Simulation summary

Crystal & Symmetry & System & Functional & Remark & Sharvin conductance per unit area through the (001) plane [×10¹⁵ S/m²] & Sharvin conductance per unit area through the (100) plane [×10¹⁵ S/m²] & Sharvin conductance per unit area through the (010) plane [×10¹⁵ S/m²] & Sharvin conductance per unit area through the (110) plane [×10¹⁵ S/m²] & Sharvin conductance per unit area through the (101) plane [×10¹⁵ S/m²] & Sharvin conductance per unit area through the (011) plane [×10¹⁵ S/m²] \\
\hline
TaNi2TeSe & Pnma & r2SCAN structure, axes b < a < c & HSE06 hybrid DFT & without dispersion, so weakly bound layers or chains may lie too far apart & 0.0399 & 0.456 & 0.428 & 0.430 & 0.427 & 0.419 \\
K$_{6}$ZnBi$_{5}$ & Pmmn, no. 59 & r2SCAN structure, axes a < c < b & r2SCAN meta-GGA & without dispersion, so weakly bound layers or chains may lie too far apart; its Fermi surface is small, so slight doping could change this greatly & 0.00454 & 0.0948 & 0.00733 & 0.0892 & 0.0855 & 0.00626 \\